DFT results

r2SCAN+rVV10 gives rhombohedral K3SbSeS3 (space group R3c, No. 161) an electron effective mass of 1.10 m_0.